transition-state theory on r2SCAN+rVV10 run on bare Ru(0001), reaction RuCp2 → C10H9Ru* + H* (by C-H scission; RuCp2 = bis(cyclopentadienyl)ruthenium) at a full inhibitor layer of 3-hexyne (bound by hexyne → C6H9* + ½ H2; 3.2 per nm²), 1.57 nm² cell, gas at 10 Pa (remark: not checked against measurements; a higher saddle may lie on the way; assumes that the H is carried off; the inhibitors move aside, over an unknown barrier; with estimated vibrations) finished: log10 of the net rate per site in s⁻¹ at 150 °C, for this reaction in the absence of competing ones = -24.3, log10 of the net rate per site in s⁻¹ at 250 °C, for this reaction in the absence of competing ones = -19.8, log10 of the net rate per site in s⁻¹ at 350 °C, for this reaction in the absence of competing ones = -16.6
transition-state theory on optB88-vdW//r2SCAN+rVV10 run on a-SiO2 with an OH site density of 4.1 sites/nm², reaction O-[C3H9Si]* + CoCp2 → O-Co(C5H5)* + [C3H9Si]C5H5 (CoCp2 = bis(cyclopentadienyl)cobalt) at a full inhibitor layer of (dimethylamino)trimethylsilane (bound by SiMe3(NMe2) + H* → SiC3H9* + C2H7N; 2.8 per nm²), 1.45 nm² cell, gas at 10 Pa (remark: not checked against measurements; from a constrained structure, not a true saddle; one patch of a glass that a learned potential made; the final products' energy is unknown; the slab has a lower form; with estimated vibrations) finished: log10 of the net rate per site in s⁻¹ at 150 °C, for this reaction in the absence of competing ones = -34.5, log10 of the net rate per site in s⁻¹ at 250 °C, for this reaction in the absence of competing ones = -28.1, log10 of the net rate per site in s⁻¹ at 350 °C, for this reaction in the absence of competing ones = -23.8
transition-state theory on rev-vdW-DF2//r2SCAN+rVV10 run on amorphous HfO2 with 6.7 OH per nm², reaction O-[C3H9Si]* + HfCl4 → O-HfCl3* + [C3H9Si]Cl at a full inhibitor layer of (dimethylamino)trimethylsilane (bound by SiMe3(NMe2) + H* → SiC3H9* + C2H7N; 2.5 per nm²), 1.19 nm² cell, gas at 10 Pa (remark: not checked against measurements; one patch of a glass that a learned potential made; with estimated vibrations) finished: log10 of the net rate per site in s⁻¹ at 150 °C, for this reaction in the absence of competing ones = -4.6, log10 of the net rate per site in s⁻¹ at 250 °C, for this reaction in the absence of competing ones = -4.0, log10 of the net rate per site in s⁻¹ at 350 °C, for this reaction in the absence of competing ones = -3.6
transition-state theory on r2SCAN+rVV10 run on amorphous Si3N4 with 4.3 NH2 and 4.3 NH per nm², reaction N-H* + HfCp2Cl2 → N-Hf(C5H5)2Cl* + HCl (HfCp2Cl2 = dichlorobis(cyclopentadienyl)hafnium), 1.16 nm² cell, gas at 10 Pa (remark: this method missed its lab check on sticking probabilities; its edge-sharing tetrahedra may be unusually reactive; one patch of a glass that a learned potential made; the adsorbed and transition states count from slightly different forms of the surface; the adsorbed by-product has given its proton to another atom; the slab has a lower form) finished: log10 of the net rate per site in s⁻¹ at 150 °C, for this reaction in the absence of competing ones = -4.1, log10 of the net rate per site in s⁻¹ at 250 °C, for this reaction in the absence of competing ones = -3.1, log10 of the net rate per site in s⁻¹ at 350 °C, for this reaction in the absence of competing ones = -2.7, log10 of the net rate per site in s⁻¹ at 450 °C, for this reaction in the absence of competing ones = -2.5
transition-state theory on r2SCAN+rVV10 run on a-TiO2 with an OH site density of 4.1 sites/nm², reaction O-[C5H13O2Si]* + MoCl5 → O-MoCl4* + [C5H13O2Si]Cl at a full inhibitor layer of trimethoxy(propyl)silane (bound by Si(nPr)(OMe)3 + H* → SiC5H13O2* + CH4O; 2.0 per nm²), 1.46 nm² cell, gas at 10 Pa (remark: not checked against measurements; an unconfirmed saddle; one patch of a glass that a learned potential made; with estimated vibrations) finished: log10 of the net rate per site in s⁻¹ at 250 °C, for this reaction in the absence of competing ones = -9.2, log10 of the net rate per site in s⁻¹ at 400 °C, for this reaction in the absence of competing ones = -7.5, log10 of the net rate per site in s⁻¹ at 550 °C, for this reaction in the absence of competing ones = -6.4
transition-state theory on rev-vdW-DF2//r2SCAN+rVV10 run on clean tungsten (110) surface, reaction [C3H7O]* + HfCp(NMe2)3 → NMe2* + [C3H7O]Hf(C5H5)(NMe2)2 (HfCp(NMe2)3 = (cyclopentadienyl)tris(dimethylamido)hafnium) at a full inhibitor layer of isopropanol (bound by iPrOH → C3H7O* + ½ H2; 4.0 per nm²), less one molecule per cell,, 1.48 nm² cell, gas at 10 Pa (remark: not checked against measurements; from a constrained structure, not a true saddle; the top may be a constrained point on the way into the layer; with estimated vibrations) finished: log10 of the net rate per site in s⁻¹ at 150 °C, for this reaction in the absence of competing ones = -12.2, log10 of the net rate per site in s⁻¹ at 250 °C, for this reaction in the absence of competing ones = -11.2, log10 of the net rate per site in s⁻¹ at 350 °C, for this reaction in the absence of competing ones = -10.5
transition-state theory on rev-vdW-DF2//r2SCAN+rVV10 run on clean copper (111) surface, reaction HfCp(NMe2)3 → Hf(C5H5)(NMe2)2* + NMe2* (HfCp(NMe2)3 = (cyclopentadienyl)tris(dimethylamido)hafnium) at a full inhibitor layer of 3-hexyne (bound by hexyne → C6H9* + ½ H2; 2.7 per nm²), less one molecule per cell,, 1.48 nm² cell, gas at 10 Pa (remark: not checked against measurements; an unconfirmed saddle; the inhibitors move aside, over an unknown barrier; the product can fall back, so it assumes a further step that takes 1 s; with estimated vibrations) finished: log10 of the net rate per site in s⁻¹ at 150 °C, for this reaction in the absence of competing ones = -30.0, log10 of the net rate per site in s⁻¹ at 250 °C, for this reaction in the absence of competing ones = -27.6, log10 of the net rate per site in s⁻¹ at 350 °C, for this reaction in the absence of competing ones = -25.9
transition-state theory on HSE06-D3(BJ)//r2SCAN+rVV10 run on amorphous WO3 with 4.1 OH per nm² (a model of tungsten's native oxide), reaction O-H* + Ru(acac)2(CO)2 → O-Ru(acac)(CO)2* + Hacac (Ru(acac)2(CO)2 = bis(acetylacetonato)dicarbonylruthenium), 1.46 nm² cell, gas at 10 Pa (remark: r2SCAN+rVV10 missed its lab check on sticking probabilities; a higher saddle may lie on the way; one patch of a glass that a learned potential made; the saddle covers only part of the step) finished: log10 of the net rate per site in s⁻¹ at 150 °C, for this reaction in the absence of competing ones = 3.9, log10 of the net rate per site in s⁻¹ at 250 °C, for this reaction in the absence of competing ones = 2.8, log10 of the net rate per site in s⁻¹ at 350 °C, for this reaction in the absence of competing ones = 1.9, log10 of the net rate per site in s⁻¹ at 450 °C, for this reaction in the absence of competing ones = 1.2
transition-state theory on r2SCAN+rVV10 run on bare Si(100), with buckled dimers (p(2×2)), reaction SnCl4 → SnCl3* + Cl*, 1.18 nm² cell, gas at 10 Pa (remark: this method missed its lab check on sticking probabilities; a lower, reacted state exists; an upper limit; no saddle was found) finished: log10 of the net rate per site in s⁻¹ at 150 °C, for this reaction in the absence of competing ones = 4.2, log10 of the net rate per site in s⁻¹ at 250 °C, for this reaction in the absence of competing ones = 4.2, log10 of the net rate per site in s⁻¹ at 350 °C, for this reaction in the absence of competing ones = 4.1, log10 of the net rate per site in s⁻¹ at 450 °C, for this reaction in the absence of competing ones = 4.1
transition-state theory on optB88-vdW//r2SCAN+rVV10 run on clean TiN (100) facet, reaction [C2H6N]* + Ru(PhEt)(Et-chd) → [C2H6N]Ru(PhEt)* + Et-chd (Ru(PhEt)(Et-chd) = (1-ethyl-1,4-cyclohexadiene)(ethylbenzene)ruthenium) at a full inhibitor layer of bis(dimethylamino)dimethylsilane (bound by SiMe2(NMe2)2 → SiC4H12N* + C2H6N*; 1.1 per nm²), 1.78 nm² cell, gas at 10 Pa (remark: not checked against measurements; a spectator ligand has slipped on or left its metal; from a constrained structure, not a true saddle; its electronic state is in doubt; with estimated vibrations) finished: log10 of the net rate per site in s⁻¹ at 150 °C, for this reaction in the absence of competing ones = -26.5, log10 of the net rate per site in s⁻¹ at 250 °C, for this reaction in the absence of competing ones = -21.7, log10 of the net rate per site in s⁻¹ at 350 °C, for this reaction in the absence of competing ones = -18.4
transition-state theory on ωB97M-V//r2SCAN+rVV10 run on a-Al2O3 with an OH site density of 7.2 sites/nm², reaction O-H* + Mo(MeCp)(CO)2(NO) → O-Mo(CO)2(NO)* + MeCpH (Mo(MeCp)(CO)2(NO) = dicarbonyl(methylcyclopentadienyl)(nitrosyl)molybdenum) at a full inhibitor layer of (dimethylamino)trimethylsilane (bound by SiMe3(NMe2) + H* → SiC3H9* + C2H7N; 2.7 per nm²), 1.11 nm² cell, gas at 10 Pa (remark: not checked against measurements; from a constrained structure, not a true saddle; one patch of a glass that a learned potential made; the slab has a lower form; with estimated vibrations) finished: log10 of the net rate per site in s⁻¹ at 150 °C, for this reaction in the absence of competing ones = -22.5, log10 of the net rate per site in s⁻¹ at 250 °C, for this reaction in the absence of competing ones = -18.6, log10 of the net rate per site in s⁻¹ at 350 °C, for this reaction in the absence of competing ones = -16.0
transition-state theory on optB88-vdW//r2SCAN+rVV10 run on clean molybdenum (110) surface, reaction iPrOH → C3H7O* + H* (by C-H scission; iPrOH = isopropanol), 1.12 nm² cell, gas at 10 Pa (remark: r2SCAN+rVV10 missed its lab check on sticking probabilities; assumes that the H is carried off; with estimated vibrations) finished: log10 of the net rate per site in s⁻¹ at 150 °C, for this reaction in the absence of competing ones = 4.4, log10 of the net rate per site in s⁻¹ at 250 °C, for this reaction in the absence of competing ones = 4.0, log10 of the net rate per site in s⁻¹ at 350 °C, for this reaction in the absence of competing ones = 3.5, log10 of the net rate per site in s⁻¹ at 450 °C, for this reaction in the absence of competing ones = 3.1